Computed values

| Compound | System | Functional | Remark | Bader charge of the reacting S atom at the transition state [e] | Bader charge of the reacting H atom at the transition state [e] | Bader charge of the reacting Hf atom at the transition state [e] | Bader charge of the reacting N atom at the transition state [e] |
|---|---|---|---|---|---|---|---|
| amorphous HfO2 with 6.7 OH per 100 Å² of surface | reaction [C2H4S2]H* + Hf(NMe2)4 → [C2H4S2]Hf(NMe2)3* + HNMe2 (Hf(NMe2)4 = tetrakis(dimethylamido)hafnium) at a full inhibitor layer of 1,2-ethanedithiol (bound by ethanedithiol + OH* → C2H5S2* + H2O; 3.3 per nm²), less one molecule per cell,, 1.19 nm² cell | r²SCAN+rVV10 | one patch of a glass that a learned potential made | -0.38 | 0.25 | 2.42 | -1.23 |